formula & space group & case & method & remark & substitution energy [eV] \\
\hline
Ni3Si & Pm-3m & Mg substituting for Ni, 1 in 24 & PET-OMat-S (machine-learned potential) & - & 0.73 \\
AsOF & P2$_{1}$/c & Mg$_\text{As}$ center, 1 out of 8 & r²SCAN & doubtful: it includes the strain energy of another functional's geometry & -1.72 \\
Fe$_{6}$GaSi & P4/mmm & In$_\text{Ga}$ center, 1 out of 4 & SOGGA11 & doubtful: it includes the strain energy of another functional's geometry & 1.33 \\
InGaS$_{3}$ & P6$_{1}$ & Si$_\text{Ga}$ center, 1 out of 6 & HSE06 & doubtful: it includes the strain energy of another functional's geometry & 1.50 \\
Mg3Zn4S2Se5 & R3m & As substituting for S (next to 4 Zn), 1 in 6 & r²SCAN & - & 2.42 \\
PbSe2 & I4/mcm & Er substituting for Pb, 1 in 8 & PET-OMat-S (machine-learned potential) & - & -2.87 \\
monoclinic La$_{2}$SiO$_{5}$ & - & Ba$_\text{La}$ center (7-fold site), 1 out of 8 & SevenNet-l3i5+D3(BJ) (machine-learned potential) & - & 3.74 \\
PtPdNi3 & C2/m & Co substituting for Pd, 1 in 6 & r²SCAN & - & 0.07 \\
In$_{2}$Ga$_{5}$P$_{3}$Sb$_{4}$ & P1 & Mg$_\text{Ga}$ center (site 3 of 5), 1 out of 15 & SOGGA & doubtful: it includes the strain energy of another functional's geometry & 0.52 \\
HfZr$_{4}$CN$_{4}$ & I4mm & Ti$_\text{Zr}$ center (site 3 of 4), 1 out of 20 & r²SCAN & - & 0.40 \\
InGa3Sb4 & Pm & Si substituting for Ga (site 2 of 3), 1 in 12 & LDA & doubtful: it includes the strain energy of another functional's geometry & 1.19 \\
W2Mo4C5Si & P3m1 & Sb substituting for Si, 1 in 4 & r²SCAN & - & 2.52 \\
ordered Ga$_{0.6}$Al$_{0.4}$P$_{0.6}$Sb$_{0.4}$ & Cm & As$_\text{P}$ center (site 2 of 2), 1 out of 9 & GAM & doubtful: it includes the strain energy of another functional's geometry & 0.14 \\
ordered Cd$_{0.75}$Zn$_{0.25}$S$_{0.5}$Te$_{0.5}$ & Pmm2 & P$_\text{Te}$ center (next to 2 Cd and 2 Zn), 1 out of 8 & PET-OMAD-S+D3(BJ) (machine-learned potential) & - & 0.85 \\
NaCl-type InP & - & Au$_\text{In}$ center, 1 out of 27 & HSE06 & doubtful: it includes the strain energy of another functional's geometry & 0.79 \\
CsSr2Nb3O10 & P4/mmm & Ta substituting for Nb (6-fold site), 1 in 6 & HSE06 & doubtful: it includes the strain energy of another functional's geometry & -0.74 \\
CaMgSn$_{6}$ & P4/mmm & Ta$_\text{Ca}$ center, 1 out of 4 & PBEsol & - & 2.91 \\
Hf$_{4}$Co$_{7}$Si$_{6}$ & Im$\bar{3}$m & Al$_\text{Co}$ center (6-fold site), 1 out of 14 & PBEsol & - & 2.19 \\
BaHf$_{2}$O$_{5}$ & C2/m & H$_\text{O}$ center (site 5 of 8), 1 out of 30 & SevenNet-0 (machine-learned potential) & - & 4.42 \\
ordered Hf$_{0.5}$Zr$_{0.5}$S$_{0.75}$Se$_{1.25}$ & P1 & As$_\text{Se}$ center (site 4 of 5), 1 out of 10 & MACE-MPA-0+D3(BJ) (machine-learned potential) & - & 1.85 \\
NiAg2CuO4 & P2/m & Pt substituting for Ni, 1 in 4 & HSE06 & doubtful & 0.33 \\
SrPt$_{2}$Zn$_{3}$ & P6/mmm & Zr$_\text{Sr}$ center, 1 out of 6 & PBEsol & - & 0.46 \\
Tl2PdHgCl6 & C2/m & Pb substituting for Tl, 1 in 6 & PBEsol & - & 0.20 \\
purple plague (AuAl2) & Fm-3m & Mg substituting for Au, 1 in 8 & r²SCAN & - & 3.09 \\
Heusler ScCu$_{2}$Al & - & Ti$_\text{Sc}$ center, 1 out of 8 & r²SCAN & - & 0.34 \\
ordered Hf$_{0.5}$Ti$_{0.5}$SeTe & P3m1 & As$_\text{Te}$ center (site 1 of 4), 1 out of 12 & optB88-vdW & doubtful: it includes the strain energy of another functional's geometry & 0.60 \\
BeZn$_{3}$Te$_{4}$ & P3m1 & Al$_\text{Be}$ center, 1 out of 4 & SevenNet-0 (machine-learned potential) & - & -0.51 \\
SnGe$_{6}$Se$_{3}$Te$_{4}$ & Cm & In$_\text{Sn}$ center, 1 out of 4 & LDA & doubtful: it includes the strain energy of another functional's geometry & 0.12 \\
UFe₅Si₃ & P4/mmm & substitutional In on the Si site (In_Si) (8-fold site), 1 in 12 & r²SCAN & doubtful: it includes the strain energy of another functional's geometry & 2.25 \\
La$_{2}$Ni$_{3}$MnGe$_{4}$ & P$\bar{4}$m2 & In$_\text{Ge}$ center (site 1 of 3), 1 out of 16 & PBEsol & - & 1.02 \\
wurtzite BeO & P63mc & P substituting for O, 1 in 36 & r2SCAN+D3(BJ) & doubtful: it includes the strain energy of another functional's geometry & 11.70 \\
C15 TaV$_{2}$ & - & Sc$_\text{Ta}$ center, 1 out of 8 & optPBE-vdW & - & 1.36 \\